DFT results

With r2SCAN meta-GGA, we obtain for polar orthorhombic (Pca21) ZrO2 with Ge on 3.12% of the cation sites and Sn on 3.12% of the cation sites (stress-free, one quasi-random Zr30GeSnO64 cell, single domain, axis 1 the long one and 3 along the polarization as counted from fluorite) (remark: not checked against measurements) a d33 of -2.4 pm/V, a d31 of -7.8 pm/V, a d32 of -2.9 pm/V, a d15 of -6.7 pm/V, a d24 of 10.7 pm/V and an effective piezoelectric coefficient d33,f of a clamped film along c of -4.94 pm/V.
With DFT (PBEsol), we obtain for terbium-doped Hf₀.₅Zr₀.₅O₂ in the polar Pca2_1 phase, Tb on 6.25% of cation sites with compensating V_O on 1.56% of O sites (zero external stress, one Hf₁₅Zr₁₅Tb₂O₆₃ SQS supercell, one domain, index 1 for the long axis and 3 for the polar axis, pointing along P relative to fluorite) (remark: not checked against measurements) a d33 of -2.4 pm/V, a d31 of -1.7 pm/V, a d32 of -2.7 pm/V, a d15 of -2.5 pm/V, a d24 of 8.6 pm/V and an effective piezoelectric coefficient d33,f of a clamped film along c of -3.83 pm/V.
Calculations on polar orthorhombic (Pca21) HfO2 with Sr on 3.12% of the cation sites and Nb on 6.25% of the cation sites (stress-free, one quasi-random Hf29Nb2SrO64 cell, single domain, axis 1 the long one and 3 along the polarization as counted from fluorite) with r²SCAN+rVV10 (remark: not checked against measurements) yield a d33 of -2.1 pm/V, a d31 of -3.2 pm/V, a d32 of -1.9 pm/V, a d15 of -2.3 pm/V, a d24 of 7.7 pm/V and an effective piezoelectric coefficient d33,f of a clamped film along c of -3.69 pm/V.
Calculations on polar orthorhombic (Pca21) ZrO2 with Sr on 3.12% of the cation sites and Nb on 6.25% of the cation sites (stress-free, one quasi-random Zr29Nb2SrO64 cell, single domain, axis 1 the long one and 3 along the polarization as counted from fluorite) with HSE06 hybrid DFT (remark: not checked against measurements) yield a d33 of -1.6 pm/V, a d31 of -6.5 pm/V, a d32 of -2.6 pm/V, a d15 of -4.4 pm/V, a d24 of 8.7 pm/V and an effective piezoelectric coefficient d33,f of a clamped film along c of -4.01 pm/V.